| crystal | symmetry | case | functional | remark | result |
|---|---|---|---|---|---|
| Si2 V1 | No. 180 | suspended (0001)-oriented film, 1.05 nm in thickness,, at 300 K, for charge transport in the [11-20] direction in a slab of 5 atomic planes | PBEsol on rescaled r2SCAN geometries | not checked against measurements | ballistic conductance per width (Fermi level shifted by -0.2 eV) 5.38 G₀/nm; ballistic conductance per width (Fermi level shifted by -0.1 eV) 5.37 G₀/nm; ballistic conductance per width (Fermi level shifted by +0.1 eV) 5.63 G₀/nm; ballistic conductance per width (Fermi level shifted by +0.2 eV) 5.42 G₀/nm |
| C1 Ta1 | No. 225 | interstitial Nb diffusion | optB86b-vdW on r2SCAN geometries | not checked against measurements | migration barrier (in all three dimensions) 0.41 eV; solution energy at the highest saddle (against bulk Nb) 12.04 eV |
| SiH2(NEt2)2 adsorbed on W(110), with half a layer of O in threefold hollows (2×1) | - | coverage 0.59 per nm², intact | vdW-DF2 | not checked against measurements; at best metastable, as a reacted form is lower in r2SCAN+rVV10 | adsorption energy (negative if bound) -0.47 eV |
| layered hexagonal phase of ZnO containing sodium at 25% and aluminum at 25% of the cation sites, constrained to stay flat | - | fully relaxed, single Zn24Na12Al12O48 SQS | DFT (LDA) | not checked against measurements | energy relative to the wurtzite phase 32.5 meV per formula unit |